First-principles data

At the DFT-r2SCAN level, an O atom (bonded to 1 In and 3 Zn; 2.71 Å from the defect) at interstitial H (charge +1; as a hydroxyl; nearest metals Zn at 2.5 Å, In at 2.6 Å, Zn at 2.6 Å, Zn at 2.6 Å and In at 3.0 Å) in indium zinc oxide (amorphous, 1 In per 2 Zn) (remark: not checked against measurements; a learned potential made the glass; includes a lasting rearrangement of the glass; without the cell's charged background, about 0.2 eV higher per unit of positive charge; with the core hole its sign may differ) shows an initial-state O 1s binding-energy shift (relative to its element's mean in the defect-free film) of 0.07 eV and an initial-state O 1s binding-energy shift (relative to the same atom without the defect) of -0.20 eV. At the DFT-r2SCAN level, an O atom (bonded to 4 In; 3.91 Å from the defect) at interstitial H (charge -1; as a hydroxyl; nearest metals Ga at 2.4 Å, In at 2.5 Å, In at 2.8 Å, In at 3.0 Å and In at 3.6 Å) in a-InGaZnO (In:Ga:Zn = 3:2:1) (remark: not checked against measurements; a learned potential made the glass; it may ionize in a larger cell; metals trap two of the electrons, and in HSE06 such forms are almost never as stable as charge +1; without the cell's charged background, about 0.2 eV higher per unit of positive charge; with the core hole its sign may differ) shows an initial-state O 1s binding-energy shift (relative to its element's mean in the defect-free film) of 0.10 eV and an initial-state O 1s binding-energy shift (relative to the same atom without the defect) of 0.12 eV. At the DFT-r2SCAN level, an O atom (bonded to 1 In and 2 Ga; 3.43 Å from the defect) at an O vacancy holding one H (charge -1; as H on metal; the missing O was bonded to 1 In and 2 Ga; nearest metals Ga at 1.7 Å, Ga at 2.1 Å, Ga at 2.5 Å, In at 3.2 Å and In at 3.4 Å) in a-InGaZnO (In:Ga:Zn = 1:2:1) (remark: not checked against measurements; a learned potential made the glass; metals trap two of the electrons, and in HSE06 such forms are almost never as stable as charge +1; includes a lasting rearrangement of the glass; without the cell's charged background, about 0.2 eV higher per unit of positive charge; with the core hole its sign may differ) shows an initial-state O 1s binding-energy shift (relative to its element's mean in the defect-free film) of 0.49 eV and an initial-state O 1s binding-energy shift (relative to the same atom without the defect) of 0.01 eV. According to DFT-r2SCAN, an O atom (bonded to 3 In; to 4 In without the defect; 2.97 Å from the defect) at interstitial H (charge +1; as a hydroxyl; nearest metals In at 2.6 Å, In at 2.6 Å, Zn at 2.7 Å, In at 2.8 Å and In at 3.3 Å) in a-InGaZnO (In:Ga:Zn = 10:1:1) (remark: not checked against measurements; a learned potential made the glass; without the cell's charged background, about 0.2 eV higher per unit of positive charge; with the core hole its sign may differ) has an initial-state O 1s binding-energy shift (relative to its element's mean in the defect-free film) of 0.19 eV and an initial-state O 1s binding-energy shift (relative to the same atom without the defect) of -0.10 eV. At the DFT-r2SCAN level, an O atom (bonded to 4 Zn; 2.92 Å from the defect) at an O vacancy (charge +2; the missing O was bonded to 1 In, 1 Ga and 2 Zn; nearest metals Zn at 2.1 Å, Zn at 2.3 Å, In at 2.4 Å, Ga at 2.4 Å and Zn at 3.3 Å) in a-InGaZnO (In:Ga:Zn = 2:1:3) (remark: not checked against measurements; a learned potential made the glass; without the cell's charged background, about 0.2 eV higher per unit of positive charge; with the core hole its sign may differ) shows an initial-state O 1s binding-energy shift (relative to its element's mean in the defect-free film) of 0.13 eV and an initial-state O 1s binding-energy shift (relative to the same atom without the defect) of 0.34 eV. According to DFT-r2SCAN, an O atom (bonded to 4 In; 3.44 Å from the defect) at an O vacancy (charge +2; the missing O was bonded to 4 In; nearest metals In at 2.0 Å, In at 2.3 Å, In at 2.3 Å, In at 2.4 Å and Ga at 3.8 Å) in a-InGaZnO (In:Ga:Zn = 2:3:1) (remark: not checked against measurements; a learned potential made the glass; includes a lasting rearrangement of the glass; without the cell's charged background, about 0.2 eV higher per unit of positive charge; with the core hole its sign may differ) has an initial-state O 1s binding-energy shift (relative to its element's mean in the defect-free film) of 0.15 eV and an initial-state O 1s binding-energy shift (relative to the same atom without the defect) of -0.11 eV. According to DFT-r2SCAN, an O atom (bonded to 1 Ga and 3 Zn; 2.41 Å from the defect) at an O vacancy (charge 0; the missing O was bonded to 2 In and 2 Zn; nearest metals In at 1.5 Å, Zn at 1.8 Å, Zn at 2.2 Å, Ga at 3.0 Å and In at 3.1 Å) in a-InGaZnO (In:Ga:Zn = 1:1:4) (remark: not checked against measurements; a learned potential made the glass; with the core hole its sign may differ) has an initial-state O 1s binding-energy shift (relative to its element's mean in the defect-free film) of 0.65 eV and an initial-state O 1s binding-energy shift (relative to the same atom without the defect) of 0.72 eV. According to DFT-r2SCAN, an O atom (bonded to 2 Ga and 2 Zn; 2.76 Å from the defect) at interstitial H (charge -1; as a hydroxyl; nearest metals Ga at 2.4 Å, Zn at 2.7 Å, Ga at 2.8 Å, Ga at 3.0 Å and Ga at 3.0 Å) in gallium zinc oxide (amorphous, 2 Ga per 1 Zn) (remark: not checked against measurements; a learned potential made the glass; metals trap two of the electrons; without the cell's charged background, about 0.2 eV higher per unit of positive charge; with the core hole its sign may differ) has an initial-state O 1s binding-energy shift (relative to its element's mean in the defect-free film) of -0.10 eV and an initial-state O 1s binding-energy shift (relative to the same atom without the defect) of 0.08 eV.